1. InGeSe (R-3m), (0001) surface plane: HSE06, as a correction to r2SCAN+rVV10 HSE06-calculated ionization energy (IE) 5.40 eV, HSE06 electron affinity 4.65 eV
2. InZnAsTe (R3m), (11-20) surface plane: HSE06, as a correction to r2SCAN+rVV10 HSE06-calculated ionization energy (IE) 5.39 eV, EA (HSE06, most stable surface) 4.25 eV
3. Zr3SiO8 (I-42m), (112) surface, against: GaAs: HSE06, as a correction to r2SCAN (remark: from the mean of two faces 1.0 eV apart) HSE06-calculated ionization energy (IE) 8.64 eV, HSE06 electron affinity 2.98 eV
4. Zn2MgAs2 (P-3m1), (10-11) surface plane: HSE06, as a correction to r2SCAN+rVV10 HSE06-calculated ionization energy (IE) 4.20 eV, EA (HSE06, most stable surface) 3.44 eV